Computed values

Within PBE0-D3(BJ)/SMD//B3LYP-D4 with 12 explicit outer waters, the aqueous half-reaction [Fe(NH3)2(H2O)4]³⁺ + e⁻ ⇌ [Fe(NH3)2(H2O)4]²⁺ (remark: the method's mean absolute error on like measurements is 0.19 V) is found to have a standard reduction potential vs SHE of 0.78 V.